DFT results

Formula & Symmetry & System & Functional & Remark & Result \\
\hline
PbGeI4 & C2/m & atomically thin sheet, 4-layer stack & r²SCAN+rVV10 & - & valence band maximum below the vacuum level 6.22 eV \\
AgBiSF2 & Cmcm & (110) surface, 11.0 Å film & r2SCAN & - & conduction band minimum below the vacuum level 3.23 eV \\
HfSn3S8 & Pm & - & r²SCAN+rVV10 & - & calculated widest band gap in the vicinity of the Fermi level 0.572 eV; calculated energy gap between occupied and unoccupied states 0.572 eV \\
LaCo2Ga5 & Immm & - & PBEsol+DMFT & - & maximum dynamically screened moment of a d shell in the paramagnetic state 0.147 Bohr magnetons; maximum equal-time d-shell moment 1.371 Bohr magnetons; quasiparticle mass enhancement 1/Z 1.248 \\
Sc5AlN6 & Pmmm & neutral Sc vacancy (V_Sc) (site 3 of 3), supercell of 48 atoms & PBEsol & - & calculated widest band gap in the vicinity of the Fermi level 0.402 eV; calculated energy gap between occupied and unoccupied states 0.000 eV \\
A15 W & - & substitutional Cu impurity (Cu_W) (12-fold site), 1 of 32 replaced & r2SCAN & - & average DOS within approximately ±0.4 eV of the Fermi level 0.425 states/eV per atom \\
Y4AuAl3(1 1 0) & P4/mmm & d_slab = 5.0 Å & PBEsol & - & calculated E_gap 0.00 eV \\
Sc2InSe & R-3m & (11-20) surface, 7.3 Å film & PBEsol & - & surface formation energy 1.10 J/m² \\
Ca5InGa2 & Fmmm & - & r2SCAN & - & lattice constant a 11.40 Å; unit cell dimension b 11.40 Å; length of lattice vector c 14.97 Å \\
Mg5Rh4In & P4/mmm & neutral Mg vacancy (site 1 of 3), 40-atom cell & optB88-vdW & - & average DOS within approximately ±0.4 eV of the Fermi level 0.659 states/eV per atom \\
W9TlSi17 & C2 & - & AM05 & - & calculated energy gap between occupied and unoccupied states 0.000 eV \\
Ca2Rh2In7Sn & Cm & far pair & HSE12s & doubtful: it includes the strain energy of another functional's geometry & defect pairing energy (negative when pairing is favourable) 0.145 eV \\
TaMnNi5Rh & Pmmm & - & MACE-MPA-0 (machine-learned potential) & - & formation energy from the elements -0.27 eV/atom \\
BaVNiP2 & I-4m2 & - & r2SCAN & - & atomic volume 19.5 Å^3/atom \\
RbMgRhCl6 & P312 & - & SevenNet-0 (machine-learned potential) & - & bulk modulus 18 GPa \\
Ag2Al5 & I4/mmm & neutral N interstitial (N_i), supercell of 35 atoms & MS-B86bl & - & average DOS within approximately ±0.4 eV of the Fermi level 0.340 states/eV per atom \\
Sc3Au2Ga4(0 0 1) & C2/m & d_slab = 7.3 Å & HSE12s & - & average DOS within approximately ±0.2 eV of the Fermi level 0.441 states/eV per atom \\
Y2HfN3 & P-3m1 & neutral C interstitial, 24-atom cell & HSE06 & - & average DOS within approximately ±0.4 eV of the Fermi level 0.134 states/eV per atom \\
WPtAl & I-4m2 & Ge substituting for Al (next to 6 Pt and 6 W), 1 in 8 & r2SCAN & - & average DOS within approximately ±0.4 eV of the Fermi level 0.437 states/eV per atom \\
CaNb2Ru3 & P4/mmm & Mo substituting for Nb, 1 in 8 & r2SCAN & - & lattice constant a 3.175 Å; length of lattice vector c 10.23 Å; mean dopant-site bond length (CN = 8) 2.684 Å; per-atom volume change ΔV/V0 -0.213 % \\
YGeBi & Cmcm & - & SevenNet-0 (machine-learned potential) & - & bulk modulus 50 GPa \\
Mg3BeC2 & Pn-3m & - & PBEsol & doubtful & average high-frequency dielectric constant 8.870; polarization-averaged long-wavelength refractive index 2.978 \\
In2Al3PAs4(0 1 0) & Cm & d_slab = 8.2 Å & r2SCAN & - & calculated minimum vertical band gap 1.576 eV \\
Sr2Rh4InAs3 & P-4m2 & neutral Rh vacancy (V_Rh) (site 2 of 3), 30-atom cell, chemical potentials of the pure elements & r2SCAN & - & energy of formation 1.24 eV \\